Calculated properties

cubic zirconium nitride fluoride (ZrNF) (F-43m, No. 216); vdW-DF-C09; Poisson's ratio (Voigt–Reuss–Hill average) 0.350; polycrystalline longitudinal sound velocity 7.195 km/s; transverse sound velocity vt of the polycrystalline aggregate 3.459 km/s; Debye temperature from elastic constants 512.4 K
MgCu2-type ZrZn₂; RPBE; Poisson's ratio (Voigt–Reuss–Hill average) 0.252; polycrystalline longitudinal sound velocity 5.103 km/s; transverse sound velocity vt of the polycrystalline aggregate 2.939 km/s; Debye temperature from elastic constants 375.9 K [experimental value: Debye temperature = 327 K (cubic Laves phase, MgCu2 type, polycrystal, calorimetric, at 0 K, zero field)]
3C-SiC (F-43m); DFT-LDA; Poisson's ratio (Voigt–Reuss–Hill average) 0.173; HV (empirical estimate) 29.02 GPa; polycrystalline longitudinal sound velocity 12.21 km/s; transverse sound velocity vt of the polycrystalline aggregate 7.675 km/s; Debye temperature from elastic constants 1160 K [experimental value: Poisson's ratio = 0.2 (chemical vapour deposited), Vickers hardness = 2500 kgf/mm² (β, pressureless-sintered dense commercial ceramic), longitudinal speed of sound = 11.2 km/s (cubic), Debye temperature = 1200 K (3C, 300 K); SiC (phase not stated): transverse speed of sound = 7700 m/s (ceramic, hot-pressed)]
cubic Au3 Sn1 (Pm-3m, No. 221); DFT-LDA; Poisson's ratio (Voigt–Reuss–Hill average) 0.449; polycrystalline longitudinal sound velocity 3.228 km/s; transverse sound velocity vt of the polycrystalline aggregate 0.981 km/s; Debye temperature from elastic constants 126.6 K
rock-salt hafnium carbide; DFT (PBEsol); Poisson's ratio (Voigt–Reuss–Hill average) 0.197; polycrystalline longitudinal sound velocity 6.317 km/s; transverse sound velocity vt of the polycrystalline aggregate 3.881 km/s; Debye temperature from elastic constants 552.2 K [experimental value: Poisson's ratio = 0.18 (cubic), Debye temperature = 552 K (NaCl type, from elastic constants)]
3C-silver; PBE+SOC; Poisson's ratio (Voigt–Reuss–Hill average) 0.365; polycrystalline longitudinal sound velocity 3.566 km/s; transverse sound velocity vt of the polycrystalline aggregate 1.646 km/s; Debye temperature from elastic constants 210.7 K [experimental value: Poisson's ratio = 0.38 (fcc), longitudinal speed of sound = 3704 m/s (isotropic, derived from tabulated elastic moduli), transverse speed of sound = 1.61 km/s (isotropic), Debye temperature = 216 K (290 K, from elastic constants)]
MgCu2-type ThRu₂; r2SCAN meta-GGA; Poisson's ratio (Voigt–Reuss–Hill average) 0.476; polycrystalline longitudinal sound velocity 3.872 km/s; transverse sound velocity vt of the polycrystalline aggregate 0.822 km/s; Debye temperature from elastic constants 105.7 K
cubic C1 N3 Ti4 (Pm-3m, No. 221); RPBE; Poisson's ratio (Voigt–Reuss–Hill average) 0.198; polycrystalline longitudinal sound velocity 10.04 km/s; transverse sound velocity vt of the polycrystalline aggregate 6.166 km/s; Debye temperature from elastic constants 944.8 K